amorphous Si2N2O slab bearing NH2 (1.7 nm⁻²), OH (3.4 nm⁻²) and NH (3.4 nm⁻²), reaction O-H* + B2H6 → O-BH2* + BH3* + H2 (with further changes of bonds), simulation cell cross-section 1.18 nm² by r²SCAN+rVV10 (remark: its edge-sharing tetrahedra may be unusually reactive; one patch of a glass that a learned potential made; other bonds change too; the slab has a lower form) => bond distance of the new B-O bond in the final state 1.35 Å